First-principles data

At the vdW-DF-C09 level, Pd₉AgBi₂ (#123) (remark: doubtful: it includes the strain energy of another functional's geometry) shows an E_form of -0.2 eV/atom.
According to hybrid DFT (HSE06), ScAgSi₂ (#129) has an E_form of -0.2 eV/atom.
According to MS1, Si₄CGe₃ (#156) has an E_form of 0.3 eV/atom.
At the DFT (r2SCAN) level, V₂Al (#69) shows an E_form of -0.2 eV/atom.